We ran HSE06 on r2SCAN geometries on an O atom (bonded to 1 In and 2 Zn at 1.83 to 2.08 Å) in amorphous 1:3:2 indium-gallium-zinc oxide (no defects, quench #8) (remark: such values missed their lab check; a learned potential made the glass) and found that its quadrupole coupling C_Q of ¹⁷O is 5.35 MHz.

We ran PBEsol ΔSCF on r2SCAN+rVV10 geometries on an I atom (bonded to Zr of the surface; accepting 2 H bonds from O) of reacted HI (split into I (on Zr) and H (on O)) on monoclinic ZrO2(-111) hydroxylated to 4.5 bridged OH groups/nm² (surface coverage 0.75 nm⁻²) (remark: not checked against measurements; other products may be lower) and found that its core-level I 3d5/2 binding-energy shift (relative to I bonded to H in gaseous HI) is -3.77 eV.

We ran r²SCAN on (111) cleavage with Re replacing Rh atoms at the fracture plane in rhodium (Fm-3m) (Re areal density 4.0 nm⁻², i.e. 1 per 4 in-plane primitive cells, uncharged cell, interlayer spacing 2.19 Å at the cut) (remark: r2SCAN probably overstates the clean faces' magnetism) and found that its rigid separation energy (rigidly separated, far apart) is 5.034 J/m².

We ran LAK ΔSCF on r2SCAN geometries on an In atom (with a share of the trapped electrons; neighbours O at 2.11, 2.22 and 2.59 Å; nearest metal Zn at 2.64 Å; 3.1 Å from the defect) at interstitial H (charge -1; as a hydroxyl; nearest metals In at 2.6 Å, In at 2.6 Å, Ga at 2.7 Å, Ga at 2.8 Å and Ga at 3.0 Å) in amorphous 1:2:1 indium-gallium-zinc oxide (remark: not checked against measurements; a learned potential made the glass; metals trap two of the electrons, and in HSE06 such forms are almost never as stable as charge +1; includes a lasting rearrangement of the glass; without the cell's charged background, about 0.2 eV higher per unit of positive charge) and found that its core-level In 3d binding-energy shift (relative to its element's mean in the defect-free film) is 0.38 eV.

We ran RPBE//rev-vdW-DF2 on the surface step SiH3CH3(ads) → CH3(ads) + SiH3(ads) on Co/Si-terminated CoSi(100) with a preadsorbed Cp coverage of 1.9 nm⁻² (periodic surface cell of 1.56 square nanometres) (remark: not checked against measurements; it may split as it lands) and found that its reaction energy (each species adsorbed separately) is 0.19 eV.

When an O atom (bonded to 1 Ga and 3 Zn; 3.07 Å from the defect) at an O vacancy holding two H (charge +2; as one H on metal and a hydroxyl; the missing O was bonded to 2 Ga and 2 Zn; nearest metals Ga at 1.7 Å, Ga at 2.3 Å, Zn at 2.4 Å, Zn at 2.5 Å and Ga at 3.5 Å) in amorphous Ga-Zn-O with Ga:Zn = 2:1 is calculated with HSE06 on r2SCAN geometries (remark: such values missed their lab check; a learned potential made the glass), the quadrupole coupling C_Q of ¹⁷O is -1.99 MHz.

When an N atom (bonded to 2 C and Hf) of intact adsorbed HfCp(NMe2)3 on bare bixbyite In2O3(111) (coverage 0.56 per nm²) is calculated with r2SCAN ΔSCF on r2SCAN+rVV10 geometries (remark: its lab check passed, but had no case like this; at best metastable, as a reacted form is lower), the core-level N 1s binding energy (from the vacuum level of the adsorbate-free surface, calibrated to one measured line) is 402.78 eV.

We ran HSE06-D3(BJ)//r2SCAN+rVV10 on the reaction AsH2* → AsH* + H* (decomposition of an adsorbed fragment; the group's H moves to a surface As atom that is three or more bonds from its site) at two bonded surface atoms (Al-AsH2 and As-H) on otherwise uncovered (110) surface of AlAs (1.36 nm² simulation cell) (remark: r2SCAN+rVV10 missed its lab check on barriers; a lower path may exist) and found that its activation barrier is 1.42 eV and its reverse barrier is 0.49 eV.

When a gain peak (mostly the N-H stretch of weakly hydrogen-bonded NH bonded to two Si) in the infrared difference spectrum (after less before, reacting groups only, field normal to the surface, 20 cm-1 line width) of the step N-H* + SiCl4 → N-SiCl3* + HCl on β-Si3N4(0001) with NH2 and NH coverages of 6.0 and 6.0 nm⁻² (slab model with a cell area of 1.5 nm²) is calculated with r2SCAN+rVV10 (remark: not checked against measurements; the product may have lower forms), the infrared intensity gained (per cell, as that of one line of the same height) is 11 km/mol.

We ran r2SCAN ΔSCF on r2SCAN+rVV10 geometries on a surface Ir atom (bonded to 9 Ir, and to Cl of the adsorbate; 1.2 Å below the adsorbate-free surface's top heavy atom) beside intact adsorbed SiH3Cl on 0.25 ML O(fcc)/Ir(111)-(2×2) (surface coverage 0.98 nm⁻²) (remark: its lab check passed, but had no case like this; at best metastable, as a reacted form is lower) and found that its core-level Ir 4f7/2 binding energy (from the Fermi level, calibrated to one measured line) is 60.32 eV, its core-level Ir 4f7/2 binding-energy shift (relative to the substrate's own line) is -0.49 eV, its initial-state part of the Ir 4f7/2 shift (relative to the substrate's own line) is -0.50 eV and its final-state (screening) part of the Ir 4f7/2 shift (relative to the substrate's own line) is 0.01 eV.

We ran rev-vdW-DF2//r2SCAN+rVV10 on the reaction In* + 3 F* + 3 CH3SH(g) → In vacancy + In(SCH3)3(g) + 3 HF(g) at a top In atom (originally bonded to 6 F) on InF3 (01-12) surface (in-plane supercell area: 1.17 nm2) (remark: r2SCAN+rVV10 missed its lab check on which materials etch) and found that its overall reaction energy per atom removed is 3.26 eV.

When the gas-phase conversion of RuClF(CO)3 to RuF2(CO)3 via protonolysis by HF with release of HCl is calculated with ωB97X-D3(BJ), the H-Cl distance (new bond in the second product) is 1.28 Å and the H-Cl Mayer bond order (new bond in the second product) is 0.99.